Simulation summary

At the DFT (PBEsol) level, monoclinic Y$_{2}$Nb$_{2}$CSi$_{2}$ in C2/m, No. 12 shows a density of states within about 0.2 eV of the Fermi energy of 0.689 states/eV per atom.

At the SOGGA level, orthorhombic FeRuPtAu$_{5}$ in Pmm2, No. 25 shows a density of states within about 0.2 eV of the Fermi energy of 0.719 states/eV per atom, a spin polarization P close to the Fermi level of -1.28 % and a maximum local spin moment of 3.002 μ_B.

According to MS-B86bl, tetragonal CdHf$_{2}$Mo in P4/mmm, No. 123 has a density of states within about 0.2 eV of the Fermi energy of 0.727 states/eV per atom and a ⟨v$_{F}$⟩ of 3.820 10⁵ m/s.

According to TM, tetragonal TiMoCo$_{4}$Ag$_{2}$ in P-4m2, No. 115 has a density of states within about 0.2 eV of the Fermi energy of 0.579 states/eV per atom.

According to DFT-LDA, rhombohedral ordered In$_{0.6}$Ga$_{0.4}$As$_{0.2}$Sb$_{0.8}$ in R3m, No. 160 (+1% biaxial strain in the (0001) plane) has a density of states within about 0.2 eV of the Fermi energy of 0.051 states/eV per atom.

At the r2SCAN+SOC level, A15 V3Sn in Pm-3n (-1.2% uniaxial strain along [111]) shows a density of states within about 0.2 eV of the Fermi energy of 1.414 states/eV per atom, an energy relative to the unstrained structure of 0.356 meV per atom and a tension-positive uniaxial stress of -0.508 GPa.

At the LAK level, CrB-type niobium monoboride shows a density of states within about 0.2 eV of the Fermi energy of 0.227 states/eV per atom and a ⟨v$_{F}$⟩ of 6.148 10⁵ m/s.

According to r2SCAN meta-GGA, tetragonal Tl$_{2}$AsBi in I-42d, No. 122 (-1.2% biaxial strain in the (110) plane) has a density of states within about 0.2 eV of the Fermi energy of 0.126 states/eV per atom, an energy relative to the unstrained structure of 2.113 meV per atom and an avg. in-plane stress (+ = tension) of -0.769 GPa.

At the DFT-LDA level, rhombohedral Ta$_{7}$Mo in R-3m, No. 166 (+3.6% uniaxial strain along [1-100], other dimensions held) shows a density of states within about 0.2 eV of the Fermi energy of 1.238 states/eV per atom.

At the DFT-LDA level, monoclinic platinum ditelluride in P2$_{1}$/c, No. 14 shows a density of states within about 0.2 eV of the Fermi energy of 0.430 states/eV per atom.

According to r2SCAN meta-GGA, hexagonal Co$_{3}$Pd in P-6m2, No. 187 has a density of states within about 0.2 eV of the Fermi energy of 0.787 states/eV per atom, a ⟨v$_{F}$⟩ of 3.547 10⁵ m/s, a spin polarization P close to the Fermi level of -66.42 % and a maximum local spin moment of 1.993 μ_B.

According to WC, Zr2W2N3 in C2/m (+1.6% uniaxial strain along [100]) has a density of states within about 0.2 eV of the Fermi energy of 0.253 states/eV per atom.